DFT results

Crystal; Symmetry; Case; Functional; Remark; net magnetic moment μ [μB/atom]
Ca3Fe2O5; Immm; -; PBE+U; -; 0.0
Ba4La2Fe6O13; Fmmm; -; r2SCAN meta-GGA; -; 0.0
L12-ordered NiPd3; -; with the lattice vectors of Al3Ni; DFT (PBEsol); doubtful; 0.4
Bi2RuFeO6; R3; -; r2SCAN meta-GGA; -; 0.4
MnFePdNi5; P4/mmm; -; DFT (PBEsol); doubtful; 0.6
Cs6NiO4; P63mc; -; r2SCAN meta-GGA; -; 0.2
HgV2S4; Fd-3m; -; DFT (PBEsol); -; 0.6
LiFeCO4; Pnma; -; r2SCAN meta-GGA; -; 0.0
Mn3NiN; Pm-3m; -; revPBE; -; 1.5
VZrSe4; -; nanosheet; HSE06 hybrid DFT; -; 0.2
TiReSe4; P-6m2; at 0.5 gigapascals; PBE+D3(BJ); -; 0.1
Gd2Fe17C3; R-3m; -; PBE+U; -; 0.9
CaCoO2; P4/mmm; -1% [100] uniaxial strain; DFT (PBE); -; 0.5
iron selenide (FeSe); P63/mmc; FM state; revPBE; -; 1.3
MnCoB; Pnma; -; DFT (PBEsol); not the ground state; 0.4
BaMnAsBi; I4/mmm; -; HSE06 hybrid DFT; -; 0.0